{"compound": "Sr2AsBr", "space_group": "R-3m", "method": "GGA-PBEsol", "C13 [GPa]": 18.71, "C33 [GPa]": 41.48, "C44 [GPa]": 18.50, "Hill-averaged Poisson ratio": 0.245, "vL (polycrystal) [km/s]": 3.597, "polycrystalline transverse sound velocity [km/s]": 2.091}